{"compound": "TiTa3Nb2N6", "space_group": "#155", "method": "r²SCAN", "a-axis lattice constant [Å]": 5.120, "lattice parameter c [Å]": 16.55, "crystal density [g/cm³]": 11.41, "average nearest-neighbor distance [Å]": 2.189}
{"compound": "Rh2PtIn", "space_group": "#139", "method": "PBEsol", "remark": "doubtful", "intraband plasma frequency ωp (E ∥ c) [eV]": 3.461}
{"compound": "Ra4SrO5", "space_group": "#87", "method": "AM05", "cell volume per atom [Å³/atom]": 21.9}
{"compound": "SrMg2Cu2", "space_group": "#139", "method": "HSE06", "formation enthalpy [eV per atom]": -0.06}